* Si (silicon), substitutional Mn dopant (Mn_Si), charge -1, spin 2, about Cs symmetry, nucleus: Si with 4 Si at 2.33 to 2.36 Å, 3.94 Å from the atom with the most spin: DD-PBE0 on HSE06 geometries (remark: may be spin-contaminated) net spin on the atom (in its Voronoi cell) 0.016 electrons